Computed values

compound & theory & remark & relaxed-ion interfacial 1/C [m²/F] & additional equivalent oxide thickness (EOT) including ionic relaxation [Å] \\
\hline
film of tetragonal ZrO$_2$(001) on tetragonal MoO$_2$(001) & r2SCAN+rVV10 & an idealized interface; this method failed its lab check & 2.1 & 0.7 \\
film of YAlO$_3$(110) on Ru(0001) & r2SCAN+rVV10 & an idealized interface; this method failed its lab check & -1.1 & -0.4 \\
film of cubic BN(110) on α-W(110) & r2SCAN+rVV10 & an idealized interface; this method failed its lab check & -1.4 & -0.5 \\
R-3m YOF(0001) on Fm-3m Cu(111) & r2SCAN+rVV10 & an idealized interface; this method failed its lab check & 0.5 & 0.2 \\
film of LaOCl(001) on WC(10$\bar{1}$0) & r2SCAN+rVV10 & an idealized interface; this method failed its lab check & 4.3 & 1.5 \\
film of PbZrO$_3$(001) (distorted by relaxation) on Ag(100) & r2SCAN+rVV10 & it rests on a soft mode; an idealized interface; this method failed its lab check & 0.7 & 0.2 \\
Pbca HfO2(001) on Pnma NiSi(001) & r2SCAN+rVV10 & an idealized interface; this method failed its lab check & -0.1 & 0.0 \\
film of trigonal GeO$_2$(10$\bar{1}$0) on Nb(110) & r2SCAN+rVV10 & an idealized interface; this method failed its lab check & -1.2 & -0.4 \\
film of TiO$_2$(101) (P4$_2$/mnm) on Ru(0001) & r2SCAN+rVV10 & it rests on a soft mode; an idealized interface; this method failed its lab check & -0.8 & -0.3 \\
film of ScAl$_3$N$_4$(010) on WN(0001), which rearranged & r2SCAN+rVV10 & an idealized interface; this method failed its lab check & -0.9 & -0.3 \\
Pnma LaScO3(100) on Fm-3m Ir(100) & r2SCAN+rVV10 & an idealized interface; this method failed its lab check & 0.2 & 0.1 \\
film of Mg(OH)$_2$(0001) on Pd(111) & r2SCAN+rVV10 & an idealized interface; this method failed its lab check & -3.9 & -1.4 \\
film of rhombohedral Ga$_2$O$_3$(0001) on Ni(111) & r2SCAN+rVV10 & an idealized interface; this method failed its lab check & -2.2 & -0.7 \\
P63mc AlN(10-10) on P63/mmc Co(10-11) & r2SCAN+rVV10 & an idealized interface; this method failed its lab check & -1.2 & -0.4 \\
film of LaOBr(001) on WC(10$\bar{1}$0) & r2SCAN+rVV10 & an idealized interface; this method failed its lab check & 6.4 & 2.2 \\
P4/nmm LaOCl(001) on Fm-3m Rh(100) & r2SCAN+rVV10 & an idealized interface; this method failed its lab check & -0.8 & -0.3 \\
I-42m Zr3GeO8(101) on monolayer WSe2 & r2SCAN+rVV10 & an idealized interface; this method failed its lab check & 8.0 & 2.8 \\
film of BeO(11$\bar{2}$0) on Ag(100) & r2SCAN+rVV10 & an idealized interface; this method failed its lab check & 2.1 & 0.7 \\
film of YOF(0001) on NiSi$_2$(111) & r2SCAN+rVV10 & an idealized interface; this method failed its lab check & 1.2 & 0.4 \\
film of tetragonal ZrO$_2$(100) (distorted by relaxation) on RuAl(110) & r2SCAN+rVV10 & it rests on a soft mode; an idealized interface; this method failed its lab check & 1.1 & 0.4 \\
film of cubic BN(110) on Ni(110) & r2SCAN+rVV10 & an idealized interface; this method failed its lab check & -2.5 & -0.9 \\
film of monoclinic Al$_2$O$_3$(100) on WC(10$\bar{1}$0) & r2SCAN+rVV10 & an idealized interface; this method failed its lab check & -1.0 & -0.3 \\
film of cubic C(111) on Mo(111) & r2SCAN+rVV10 & an idealized interface; this method failed its lab check & -5.5 & -1.9 \\
film of YOF(0001) on Pd(100) & r2SCAN+rVV10 & an idealized interface; this method failed its lab check & 1.2 & 0.4 \\
film of LaScO$_3$(111) on Mo$_2$N(101), which rearranged & r2SCAN+rVV10 & an idealized interface; this method failed its lab check & 0.2 & 0.1 \\
film of SrF$_2$(110) on SrRuO$_3$(100) & r2SCAN+rVV10 & an idealized interface; this method failed its lab check & -0.7 & -0.2 \\
film of BaF$_2$(111) on monolayer GaSe & r2SCAN+rVV10 & an idealized interface; this method failed its lab check & 6.0 & 2.1 \\
Fm-3m ZrO2(110) on Fm-3m Ni(110) & r2SCAN+rVV10 & it rests on a soft mode; an idealized interface; this method failed its lab check & 1.1 & 0.4 \\
film of La$_2$Zr$_2$O$_7$(110) on α-W(110) & r2SCAN+rVV10 & an idealized interface; this method failed its lab check & 0.6 & 0.2 \\
film of Mg(OH)$_2$(0001) on Mo(110) & r2SCAN+rVV10 & an idealized interface; this method failed its lab check & -15.3 & -5.3 \\
film of SiO$_2$ on Si(001), model with a dimer & r2SCAN+rVV10 & an idealized interface; not checked against measurements & 5.2 & 1.8 \\
Pmc21 AlGaN2(010) on Im-3m Ta(100) & r2SCAN+rVV10 & an idealized interface; this method failed its lab check & -1.7 & -0.6 \\